DFT results

Compound & Space group & Functional & Result \\
\hline
SeSi$_{2}$ & Cmcm, no. 63 & r2SCAN+rVV10 & states at the Fermi level per eV per atom of its element (Si 3p) 0.010; states at the Fermi level per eV per atom of its element (Se 4p) 0.012 \\
Ca$_{3}$Ge$_{3}$Ni & C2/m, no. 12 & r2SCAN & states at the Fermi level per eV per atom of its element (Ca 3d) 0.23; states at the Fermi level per eV per atom of its element (Ni 3d) 0.63; states at the Fermi level per eV per atom of its element (Ge 4s) 0.018; states at the Fermi level per eV per atom of its element (Ge 4p) 0.32 \\
CoTiZr$_{4}$ & P4/mcc, no. 124 & r2SCAN & states at the Fermi level per eV per atom of its element (Zr 4d) 0.94; states at the Fermi level per eV per atom of its element (Ti 3d) 0.86; states at the Fermi level per eV per atom of its element (Co 3d) 0.42 \\
CoNbRh & Cmcm, no. 63 & r2SCAN & states at the Fermi level per eV per atom of its element (Nb 4d) 0.64; states at the Fermi level per eV per atom of its element (Co 3d) 0.87; states at the Fermi level per eV per atom of its element (Rh 4d) 0.57 \\
GeRh$_{2}$Si & P2$_{1}$/m, no. 11 & r2SCAN & states at the Fermi level per eV per atom of its element (Rh 4d) 0.52; states at the Fermi level per eV per atom of its element (Ge 4s) 0.046; states at the Fermi level per eV per atom of its element (Ge 4p) 0.26; states at the Fermi level per eV per atom of its element (Si 3p) 0.18 \\
LaMnCoC2 & I-4m2 & r2SCAN & states at the Fermi level per eV per atom of its element (La 5d) 0.35; states at the Fermi level per eV per atom of its element (La 4f) 0.064; states at the Fermi level per eV per atom of its element (Mn 3d) 0.48; states at the Fermi level per eV per atom of its element (Co 3d) 0.58; states at the Fermi level per eV per atom of its element (C 2p) 0.13 \\
Al$_{3}$Nb$_{2}$ & Fdd2, no. 43 & r2SCAN & states at the Fermi level per eV per atom of its element (Nb 4d) 1.04; states at the Fermi level per eV per atom of its element (Al 3p) 0.14 \\
Ni$_{6}$S$_{2}$Si & I4mm, no. 107 & r2SCAN & states at the Fermi level per eV per atom of its element (Ni 3d) 0.53; states at the Fermi level per eV per atom of its element (Si 3p) 0.22; states at the Fermi level per eV per atom of its element (S 3p) 0.33 \\
Ge$_{8}$Mn$_{2}$Nb$_{9}$ & Pnma, no. 62 & r2SCAN & states at the Fermi level per eV per atom of its element (Nb 4d) 0.68; states at the Fermi level per eV per atom of its element (Mn 3d) 0.45; states at the Fermi level per eV per atom of its element (Ge 4s) 0.013; states at the Fermi level per eV per atom of its element (Ge 4p) 0.10 \\
YMg14Cu & P-6m2 & r2SCAN & states at the Fermi level per eV per atom of its element (Y 4d) 2.08; states at the Fermi level per eV per atom of its element (Cu 3d) 0.057 \\
Na3Pt10Si5 & R32 & r2SCAN & states at the Fermi level per eV per atom of its element (Pt 5d) 0.33; states at the Fermi level per eV per atom of its element (Si 3p) 0.36 \\
GeRh & P2$_{1}$/c, no. 14 & r2SCAN & states at the Fermi level per eV per atom of its element (Rh 4d) 0.14; states at the Fermi level per eV per atom of its element (Ge 4s) 0.017; states at the Fermi level per eV per atom of its element (Ge 4p) 0.053 \\
As$_{2}$S$_{3}$Sc$_{6}$Sn & C2/m, no. 12 & r2SCAN & states at the Fermi level per eV per atom of its element (Sc 3d) 0.59; states at the Fermi level per eV per atom of its element (Sn 5s) 0.003; states at the Fermi level per eV per atom of its element (Sn 5p) 0.30; states at the Fermi level per eV per atom of its element (As 4s) 0.003; states at the Fermi level per eV per atom of its element (As 4p) 0.070; states at the Fermi level per eV per atom of its element (S 3p) 0.057 \\
Al$_{11}$Ni$_{4}$ & P$\bar{1}$, no. 2 & r2SCAN & states at the Fermi level per eV per atom of its element (Ni 3d) 0.33; states at the Fermi level per eV per atom of its element (Al 3p) 0.19 \\
GdO$_{4}$Pd$_{2}$ & I4$_{1}$/a, no. 88 & r2SCAN & states at the Fermi level per eV per atom of its element (Gd 5d) 0.042; states at the Fermi level per eV per atom of its element (Gd 4f) 0.029; states at the Fermi level per eV per atom of its element (Pd 4d) 0.79; states at the Fermi level per eV per atom of its element (O 2p) 0.35 \\
C14 Laves phase DyTc$_{2}$ & - & r2SCAN & states at the Fermi level per eV per atom of its element (Dy 5d) 0.48; states at the Fermi level per eV per atom of its element (Tc 4d) 1.30 \\
FeMn$_{2}$NNi & P4/mmm, no. 123 & r2SCAN & states at the Fermi level per eV per atom of its element (Mn 3d) 0.23; states at the Fermi level per eV per atom of its element (Fe 3d) 0.48; states at the Fermi level per eV per atom of its element (Ni 3d) 0.45; states at the Fermi level per eV per atom of its element (N 2p) 0.13 \\
V4MoRh5 & P4/mmm & r2SCAN & states at the Fermi level per eV per atom of its element (V 3d) 1.17; states at the Fermi level per eV per atom of its element (Mo 4d) 0.79; states at the Fermi level per eV per atom of its element (Rh 4d) 0.38 \\
Ni$_{3}$Pt$_{2}$Ti$_{3}$ & Pmmm, no. 47 & r2SCAN & states at the Fermi level per eV per atom of its element (Ti 3d) 0.81; states at the Fermi level per eV per atom of its element (Ni 3d) 0.48; states at the Fermi level per eV per atom of its element (Pt 5d) 0.20 \\
Ta2MoSi6 & C222 & r2SCAN & states at the Fermi level per eV per atom of its element (Ta 5d) 0.57; states at the Fermi level per eV per atom of its element (Mo 4d) 0.54; states at the Fermi level per eV per atom of its element (Si 3p) 0.074 \\
La$_{3}$Ru$_{2}$Zn$_{9}$ & Immm, no. 71 & r2SCAN & states at the Fermi level per eV per atom of its element (La 5d) 1.08; states at the Fermi level per eV per atom of its element (La 4f) 0.12; states at the Fermi level per eV per atom of its element (Ru 4d) 0.91; states at the Fermi level per eV per atom of its element (Zn 3d) 0.015 \\
filled beta-Mn-type Mo$_{3}$NNi$_{2}$ & - & r2SCAN & states at the Fermi level per eV per atom of its element (Mo 4d) 0.39; states at the Fermi level per eV per atom of its element (Ni 3d) 0.45; states at the Fermi level per eV per atom of its element (N 2p) 0.089 \\
CoGeU & P6$_{3}$/mmc, no. 194 & r2SCAN & states at the Fermi level per eV per atom of its element (U 6d) 0.12; states at the Fermi level per eV per atom of its element (U 5f) 0.96; states at the Fermi level per eV per atom of its element (Co 3d) 0.22; states at the Fermi level per eV per atom of its element (Ge 4s) 0.002; states at the Fermi level per eV per atom of its element (Ge 4p) 0.065 \\
Ca$_{7}$Ga$_{3}$N$_{2}$ & Cmmm, no. 65 & r2SCAN & states at the Fermi level per eV per atom of its element (Ca 3d) 0.31; states at the Fermi level per eV per atom of its element (Ga 4s) 0.020; states at the Fermi level per eV per atom of its element (Ga 4p) 0.96; states at the Fermi level per eV per atom of its element (N 2p) 0.085 \\